Simulation summary

Crystal	Symmetry	System	Theory	Remark	Result
bare monoclinic HfO2(-111)	-	F atom (in CF; bonded to C) of reacted CF2 (split into CF (on Hf and O) and F (on Hf)), coverage 0.76 per nm²	HSE06 ΔSCF on r2SCAN+rVV10 geometries	not checked against measurements; other products may be lower	F 1s core-level shift (CLS) from the line of F bound to C in gas-phase CF<sub>2</sub> -3.23 eV
β-Si<sub>3</sub>N<sub>4</sub> (0001) with surface densities of 6.0 nm⁻² for NH<sub>2</sub> and 6.0 nm⁻² for NH	-	F atom (in C5HF6O2, which has no bond to the surface; bonded to C; one of 6 alike) of reacted hexafluoroacetylacetone (enol) (split into C5HF6O2 (with no bond to the surface) and H (on N)), adsorbed at a surface density of 0.67 × 10¹⁴ per cm²	HSE06 ΔSCF on r2SCAN+rVV10 geometries	not checked against measurements; other products may be lower	F 1s binding energy shift with respect to F bonded to C in Hhfac vapor, average of 6 like atoms -2.49 eV
HfZrO4	Pc	F on O's site next to La on Hf's site, polar orthorhombic phase, Hf and Zr in alternate (001) planes, charge -2, on the O site with 2 Zr at 2.04 to 2.16 Å and 1 Hf at 2.13 Å, atom: F with 2 Zr at 2.17 Å, 1 La at 2.47 Å and 5 O at 2.57 to 2.77 Å, part of the defect	HSE06 ΔSCF on r2SCAN geometries	such values missed their lab check, which had only other elements	F 1s core-level shift with respect to F_O in the +1 charge state -0.73 eV
bare w-ZnO(10-10)	-	F atom (in F5Mo; bonded to Mo; F-Mo 1.83 Å) of reacted MoF6 (split into F5MoO (with O from the slab, on Zn) and F (on Zn)), adsorbed at a surface density of 0.75 × 10¹⁴ per cm²	r2SCAN ΔSCF on r2SCAN+rVV10 geometries	not checked against measurements; other products may be lower; less sure, as electrons probably drifted into a level that the hole pulls down	F 1s core-level shift (CLS) from the line of F bound to Mo in gas-phase MoF<sub>6</sub> -2.14 eV; final-state relaxation contribution to the F 1s chemical shift from fluorine bonded to molybdenum in the free MoF<sub>6</sub> molecule -0.95 eV
wurtzite BeO	#186	boron-fluorine pair (B<sub>Be</sub>–F<sub>O</sub>), charge 0, atom: F with 3 Be at 1.66 to 1.72 Å, part of the defect	r2SCAN ΔSCF	such values missed their lab check, which had only other elements	F 1s core-level shift with respect to F_O in the +1 charge state -1.08 eV; F 1s initial-state CLS vs. F_O (q = +1) -1.34 eV; core-hole screening contribution to the F 1s binding-energy shift with respect to substitutional F_O with charge +1 0.26 eV
clean Ge(100)-p(2×2) with buckled dimers	-	F atom (bonded to C; F-C 1.34 Å; one of 2 alike) of intact adsorbed hexafluorobutadiene, adsorbed at a surface density of 0.78 × 10¹⁴ per cm²	r2SCAN ΔSCF on r2SCAN+rVV10 geometries	not checked against measurements	F 1s binding energy shift with respect to the F–C (1.35 Å) F of the free C<sub>4</sub>F<sub>6</sub> molecule -1.72 eV; initial-state part of the F 1s shift (relative to F bonded to C in gaseous C4F6, F-C 1.35 Å) 0.05 eV; final-state (screening) part of the F 1s shift (relative to F bonded to C in gaseous C4F6, F-C 1.35 Å) -1.77 eV
bare, unpassivated (101) surface of the anatase polymorph of TiO<sub>2</sub>	-	F atom (bonded to Cl) of intact adsorbed ClF3, adsorbed at a surface density of 0.86 × 10¹⁴ per cm²	r2SCAN ΔSCF on r2SCAN+rVV10 geometries	not checked against measurements; at best metastable, as a reacted form is lower; less sure, as electrons probably drifted into a level that the hole pulls down	F 1s core-level binding energy shift ΔE<sub>B</sub> referenced to F in the 1.61 Å F–Cl bond of the free ClF<sub>3</sub> molecule -4.03 eV; final-state (screening) part of the F 1s shift (relative to F bonded to Cl in gaseous ClF3, 1.61 Å from its heavy neighbour) -2.69 eV
clean (100) surface of TiN	-	F atom (in F5W; bonded to W) of the adsorbed product of the step WF6 → WF5* + F*, adsorbed at a surface density of 0.86 × 10¹⁴ per cm²	r2SCAN ΔSCF on r2SCAN+rVV10 geometries	not checked against measurements; the program warned about the relaxation's electronic state; the product may have lower forms	F 1s binding energy shift relative to F bonded to W in gas-phase WF<sub>6</sub> (work function of the adsorbate-free surface added) -6.68 eV; F 1s BE shift, initial-state part (adsorbate-free surface WF added, reference: F bonded to W in gas-phase WF<sub>6</sub>) -4.09 eV; F 1s BE shift due to final-state effects, referenced to F bound to W in WF<sub>6</sub> vapor (WF of the adsorbate-free surface added to the BE) -2.59 eV
beta-Ga<sub>2</sub>O<sub>3</sub>	-	fluorine-tin pair (F<sub>O</sub>–Sn<sub>Ga</sub>), charge 0, on the O site with 3 Ga at 1.84 to 1.94 Å and the Ga site with 6 O at 1.94 to 2.07 Å, atom: F with 2 Ga at 1.90 to 2.02 Å and 2 O at 2.45 to 2.47 Å, part of the defect	PBEsol ΔSCF on r2SCAN geometries	such values missed their lab check, which had only other elements	F 1s core-level shift with respect to F_O in the +1 charge state -1.38 eV
wurtzite GaN	-	fluorine-zinc pair (F<sub>N</sub>–Zn<sub>Ga</sub>), charge +1, atom: F with 3 Ga at 2.12 to 2.18 Å and 1 Zn at 2.43 Å, part of the defect	r2SCAN ΔSCF	such values missed their lab check, which had only other elements	F 1s core-level shift with respect to F_N in the +2 charge state -0.48 eV; F 1s initial-state CLS vs. F_N (q = +2) -0.56 eV; core-hole screening contribution to the F 1s binding-energy shift with respect to substitutional F_N with charge +2 0.08 eV
amorphous Al2O3 with 7.2 OH per nm²	-	F atom (bonded to Ta, and to Al of the surface) of intact adsorbed TaF5, coverage 0.90 per nm²	r2SCAN ΔSCF on r2SCAN+rVV10 geometries	not checked against measurements; one small patch, and a learned potential made the glass; the surface is metastable, as it has a lower form; a bond of the surface opens	F 1s BE shift from the 5-atom average of F bonded to Ta in gas-phase TaF<sub>5</sub> -2.88 eV; F 1s CLS, initial-state component, relative to F bonded to Ta in TaF<sub>5</sub>(g), 5-atom mean -2.15 eV; final-state (screening) contribution to the F 1s binding-energy shift relative to F bonded to Ta in gaseous TaF<sub>5</sub>, averaged over 5 such atoms -0.73 eV
α-cristobalite-type SiO<sub>2</sub>(101) with 4.9 CH<sub>3</sub>/nm² attached to surface silicon atoms	-	F atom (in CHF2; bonded to C; one of 2 alike) of reacted CF2 (turned into CHF2 (with H from the slab, on C)), adsorbed at a surface density of 0.61 × 10¹⁴ per cm²	HSE06 ΔSCF on r2SCAN+rVV10 geometries	not checked against measurements; other products may be lower	F 1s core-level shift (CLS) from the line of F bound to C in gas-phase CF<sub>2</sub> -3.63 eV